Computed values

At the r2SCAN level, a V_H^{0} center (site 1 of 2) in FeAcNaH6 in P3m1, no. 156 (calculated in a cell of 27 atoms) shows a total spin moment per cell of 1 μ_B and a largest atomic spin magnetic moment of 0.465 μ_B.

According to LDA, a Ti_Mg center in magnesium metasilicate post-perovskite (1/10 substitution) has a total spin moment per cell of 2 μ_B and a largest atomic spin magnetic moment of 1.550 μ_B.

According to LDA, a Li_i^{0} center in yttrium(III) fluoride in P-3c1, no. 165 (calculated in a cell of 24 atoms) has a total spin moment per cell of 0.958 μ_B and a largest atomic spin magnetic moment of 0.128 μ_B.

At the r2SCAN+rVV10 level, a V_Cu^{0} center in MnCuTlSe2 in I-4m2, no. 119 (calculated in a cell of 25 atoms) (remark: not the ground state) shows a total spin moment per cell of 24 μ_B and a largest atomic spin magnetic moment of 4.316 μ_B.

According to LDA, a Co_Si center in chalcopyrite zinc silicon diarsenide in I-42d, no. 122 (1/10 substitution) has a total spin moment per cell of 0.998 μ_B and a largest atomic spin magnetic moment of 0.731 μ_B.

At the r2SCAN+D3(BJ) level, an In_Si center in silicon diphosphate in P2_1/c, no. 14 (1/4 substitution) shows a total spin moment per cell of 1 μ_B and a largest atomic spin magnetic moment of 0.110 μ_B.

According to r2SCAN+rVV10, a V_O^{0} center (site 6 of 8) in ordered AlTa0.5Nb0.5O4 in Cm, no. 8 (calculated in a cell of 36 atoms) has a total spin moment per cell of 2 μ_B and a largest atomic spin magnetic moment of 0.510 μ_B.

At the BLYP level, Mg substituting for Li (site 2 of 2) in Li2CaPbCl6 in R3 (1 in 8) shows a total spin moment per cell of 1 μ_B and a largest atomic spin magnetic moment of 0.653 μ_B.

According to PBEsol, a Ti_Gd center in M'-type gadolinium orthotantalate (1/4 substitution) has a total spin moment per cell of 22 μ_B and a largest atomic spin magnetic moment of 6.782 μ_B.

According to PBEsol, a Ti_Al center (site 1 of 2) in barium aluminum tantalate in R-3m, no. 166 (1/4 substitution) (remark: doubtful) has a total spin moment per cell of 0.500 μ_B and a largest atomic spin magnetic moment of 0.253 μ_B.

According to SCAN+rVV10, an Au_Mo center in zirconium(IV) molybdate in P-3m1, no. 164 (doped with 16.7% gold) has a total spin moment per cell of 1 μ_B and a largest atomic spin magnetic moment of 0.319 μ_B.

According to LDA, an Y_Mo center in 2H-moly disulfide (1/8 substitution) (remark: doubtful: the moment doesn't fit the electron count, so bands are partly filled on this k-mesh) has a total spin moment per cell of 1.825 μ_B and a largest atomic spin magnetic moment of 0.361 μ_B.

According to r2SCAN, Cl substituting for S (site 1 of 4) in YInGeS4 in P21 (1 in 16) has a total spin moment per cell of 1 μ_B and a largest atomic spin magnetic moment of 0.224 μ_B.

At the WC level, a Ga_B center in MnB2SnO6 in R-3, no. 148 (1/8 substitution) shows a total spin moment per cell of 20 μ_B and a largest atomic spin magnetic moment of 4.613 μ_B.

According to r2SCAN+D3(BJ)-ATM, a N_O center in MoCs2OCl5 in I4mm, no. 107 (1/4 substitution) has a total spin moment per cell of 3 μ_B and a largest atomic spin magnetic moment of 0.480 μ_B.

According to mTASK, an As_Se center in ScFrSe2 in P6_3/mmc, no. 194 (1/16 substitution) has a total spin moment per cell of 1 μ_B and a largest atomic spin magnetic moment of 0.346 μ_B.